Simulation summary

Formula & Space group & Case & Theory & Remark & Result \\
\hline
(110) CsCl-type FeCo surface & - & 7.9 Å film & DFT (PBEsol) & - & N(E) within ~0.2 eV of E$_{F}$ 0.688 states/eV per atom; degree of spin polarisation around E$_{F}$ -54.55 %; largest local magnetic moment (spin contribution) 2.833 Bohr magnetons \\
(100) SnCu$_{2}$Ag surface & #11 & 10.0 Å film & DFT (PBE) & - & N(E) within ~0.2 eV of E$_{F}$ 0.360 states/eV per atom \\
Ti$_{3}$CN$_{2}$ & #71 & - & WC & - & N(E) within ~0.2 eV of E$_{F}$ 0.361 states/eV per atom \\
(10$\bar{1}$0) Hf$_{2}$CN surface & #164 & 11.0 Å film & DFT-LDA & - & N(E) within ~0.2 eV of E$_{F}$ 0.488 states/eV per atom \\
(110) TlMgLi$_{2}$ surface & #225 & 7.1 Å film & DFT (PBE) & - & N(E) within ~0.2 eV of E$_{F}$ 0.372 states/eV per atom \\
(010) Zr$_{4}$CN surface & #65 & 7.7 Å film & DFT (PBEsol) & - & N(E) within ~0.2 eV of E$_{F}$ 0.847 states/eV per atom \\
RhGe & - & (001) film, about 10 Å thick, with As for the outermost Ge & DFT (PBE) & - & N(E) within ~0.2 eV of E$_{F}$ 0.537 states/eV per atom \\
(001) Mo$_{2}$W surface & #139 & 18.8 Å film & DFT (PBE) & - & N(E) within ~0.2 eV of E$_{F}$ 0.779 states/eV per atom \\
CdI2-type vanadium ditelluride & - & - & r²SCAN+rVV10 & - & N(E) within ~0.2 eV of E$_{F}$ 0.640 states/eV per atom; average v$_{F}$ 2.658 10⁵ m/s; degree of spin polarisation around E$_{F}$ 72.35 %; largest local magnetic moment (spin contribution) 1.513 Bohr magnetons \\
WTa & - & thin film exposing the (100) face, about 11 Å thick, with Mo for the outermost Ta & DFT (PBEsol) & - & N(E) within ~0.2 eV of E$_{F}$ 1.224 states/eV per atom \\
(100) MnP-type nickel germanide surface & - & 13.5 Å film & DFT-LDA & - & N(E) within ~0.2 eV of E$_{F}$ 0.484 states/eV per atom \\
Ti & P6/mmm & - & WC & - & N(E) within ~0.2 eV of E$_{F}$ 0.986 states/eV per atom \\
(10$\bar{1}$0) LiC$_{6}$ surface & #191 & 11.2 Å film & MS2 & - & N(E) within ~0.2 eV of E$_{F}$ 0.260 states/eV per atom \\
(100) W$_{2}$Ti surface & #69 & 4.8 Å film & r²SCAN+rVV10 & - & N(E) within ~0.2 eV of E$_{F}$ 0.907 states/eV per atom \\
(110) B2 AuMg surface & #221 & 18.7 Å film & DFT (PBEsol) & - & N(E) within ~0.2 eV of E$_{F}$ 0.329 states/eV per atom \\
niobium monocarbide & - & thin film exposing the (001) face, about 9 Å thick, with Cr for the outermost Nb & DFT-LDA & - & N(E) within ~0.2 eV of E$_{F}$ 0.710 states/eV per atom; degree of spin polarisation around E$_{F}$ 45.70 %; largest local magnetic moment (spin contribution) 1.355 Bohr magnetons \\
(11$\bar{2}$0) MoSiC$_{2}$ surface & #186 & 7.8 Å film & DFT-LDA & - & N(E) within ~0.2 eV of E$_{F}$ 0.518 states/eV per atom \\
NiPtGeSi & - & thin film exposing the (110) face, about 7 Å thick ({110} on the underlying tetragonal axes), with V for the outermost Ge & DFT (PBE) & - & N(E) within ~0.2 eV of E$_{F}$ 0.803 states/eV per atom; degree of spin polarisation around E$_{F}$ 22.85 %; largest local magnetic moment (spin contribution) 1.093 Bohr magnetons \\
titanium hydride & - & thin film exposing the (111) face, about 10 Å thick, with Br for the outermost H & DFT (PBEsol) & - & N(E) within ~0.2 eV of E$_{F}$ 0.484 states/eV per atom \\
(010) GaCo$_{2}$LiO$_{4}$ surface & #12 & 5.7 Å film & DFT (PBEsol) & - & N(E) within ~0.2 eV of E$_{F}$ 0.767 states/eV per atom \\
(110) CuNiO$_{4}$ surface & #74 & 4.0 Å film & DFT (PBEsol) & doubtful & N(E) within ~0.2 eV of E$_{F}$ 0.449 states/eV per atom; degree of spin polarisation around E$_{F}$ -69.50 % \\
NiFeB$_{2}$ & #31 & - & BLYP & doubtful & N(E) within ~0.2 eV of E$_{F}$ 0.260 states/eV per atom \\
(110) CdLi$_{3}$ surface & #225 & 13.9 Å film & DFT (PBE) & - & N(E) within ~0.2 eV of E$_{F}$ 0.485 states/eV per atom \\
(11$\bar{2}$0) Ta$_{2}$CSe surface & #187 & 6.4 Å film & DFT (PBE) & - & N(E) within ~0.2 eV of E$_{F}$ 0.505 states/eV per atom \\